Computed values

Formula  Space group  Functional  Absorption threshold for vertical transitions at α = 1 μm⁻¹ [eV]  Calculated absorption onset energy minus bandgap [eV]  Absorption threshold for vertical transitions at α = 10 μm⁻¹ [eV]  Linear absorption coefficient (direct transitions, 589 nm) [per μm]  Limiting efficiency of a 0.5-micrometre-thick solar cell based on the direct absorption spectrum [%]
NH₄NiGa₂(PO₄)₃·2H₂O  C2/c  r2SCAN+U shifted to the HSE06 gap  6.09  0.14  7.88  0.00  0.0
ScF3  R-3c  r2SCAN shifted to the HSE06 gap  9.30  0.40  9.36  0.00  0.0
Ca₃MgMnO₆  R3̄c  r2SCAN+U shifted to the HSE06 gap  4.49  0.11  4.51  0.00  0.0
C₂₀H₁₄F₄O₄  P1̄  r2SCAN+rVV10 shifted to the HSE06 gap  3.54  0.12  3.62  0.00  1.2
sodium tin bromide  Cmc2₁  r2SCAN+rVV10 shifted to the HSE06 gap  3.19  0.18  3.65  0.00  2.7
Tl₂PbPaBr₈  P2/m  r2SCAN+rVV10 shifted to the HSE06 gap  4.48  1.27  5.57  0.00  0.1
TlFeAlF₆  C2  r2SCAN+U shifted to the HSE06 gap  6.05  2.05  6.48  0.00  0.0
Rb₃SrPb₂F₉  P3̄m1  r2SCAN shifted to the HSE06 gap  4.97  0.05  5.37  0.00  0.0
CrTiF₅  C2/m  r2SCAN+U shifted to the HSE06 gap  3.55  0.21  4.38  0.00  1.0
Y₂MoO₆  I4₁/acd  r2SCAN shifted to the HSE06 gap  3.80  0.13  4.65  0.00  0.2
Cs3(SeO4)F  I4/mcm  r2SCAN shifted to the HSE06 gap  7.05  0.83  7.55  0.00  0.0
Li₂CaGeBr₆  C2/c  r2SCAN+rVV10 shifted to the HSE06 gap  4.53  0.09  4.64  0.00  0.0